PBEsol predicts that Li5HCl4 (I4/mmm) has a density of 1.952 g/cm³, a mean distance to the nearest neighbour of 2.305 Å, a lattice constant a of 3.506 Å, a lattice constant c of 24.56 Å and a mean distance from the Li site to its 6 nearest neighbours of 2.475 Å.
r2SCAN predicts that ZrCoNi2Al4 (P4/mmm) has a density of 5.734 g/cm³, a mean distance to the nearest neighbour of 2.550 Å, a lattice constant a of 4.003 Å, a lattice constant c of 6.787 Å and a mean distance from the Zr site to its 12 nearest neighbours of 2.806 Å.